Calculated properties

1. chlorine segregated at the Rh(111)∥N-terminated wz-AlN(000$\bar{1}$) coincidence interface, one solute atom per 0.75 nm², matched at 4:3 surface cells, rotated by 30°, AlN strained by -0.1% and -0.1%: r2SCAN (remark: not checked against measurements; an idealized interface, with no sites tried inside the AlN; includes a transfer of charge that parted faces wouldn't have) ΔE$_{seg}$^s, bulk Rh substitutional site → AlN fracture surface (negative if segregation is favored) -4.03 eV
2. Zn at the Rh(111)/TiN(111) coincidence interface with Ti-terminated TiN, one solute atom per 1.00 nm², matched at 16:13 surface cells, rotated by 13.9°, TiN strained by -0.4% and -0.4%: r2SCAN (remark: not checked against measurements; an idealized interface, with no sites tried inside the TiN; the conductor would break within itself first) free-surface segregation energy in rhodium, solute on the Rh fracture surface, referenced to a bulk substitutional site (negative if bound) -0.60 eV
3. F-doped Σ9 (221)[1$\bar{1}$0] symmetric tilt grain boundary of fcc Rh, one solute atom per 0.87 nm²: r2SCAN (remark: not checked against measurements; the host has moments that may be an artifact) E$_{seg}$^FS (substitutional site in bulk Rh → most stable site on either fracture surface, negative = bound) -4.03 eV
4. tungsten at the coincidence-lattice interface of rhodium (111) with the (0001) face of β-phase Si$_3$N$_4$, one solute atom per 1.56 nm², matched at 25:3 surface cells, rotated by 30°, Si3N4 strained by 2% and 2%: r2SCAN (remark: not checked against measurements; an idealized interface, with no sites tried inside the Si3N4; the host has moments that may be an artifact; may not be fully relaxed; includes a transfer of charge that parted faces wouldn't have) ΔE$_{seg}$^s, bulk Rh substitutional site → Si$_3$N$_4$ fracture surface (negative if segregation is favored) 3.37 eV
5. F at the Rh(111)/bilayer graphene coincidence interface, one solute atom per 0.81 nm², matched at 13:16 surface cells, rotated by 13.9°, graphene strained by -1.6% and -1.6%: r²SCAN+rVV10 (remark: not checked against measurements; an idealized interface, with no sites tried inside the graphene; the host has moments that may be an artifact) free-surface segregation energy in rhodium, solute on the Rh fracture surface, referenced to a bulk substitutional site (negative if bound) -3.84 eV
6. Al at the coincidence interface of Rh(111) with bcc Ta(110), one solute atom per 0.75 nm², matched at 6:5 surface cells, rotated by 19.5°, Ta strained by -0.4% and -2.4%: r2SCAN (remark: not checked against measurements; an idealized interface, with no sites tried inside the Ta; the host has moments that may be an artifact; the conductor would break within itself first) free-surface segregation energy in rhodium, solute on the Rh fracture surface, referenced to a bulk substitutional site (negative if bound) -0.24 eV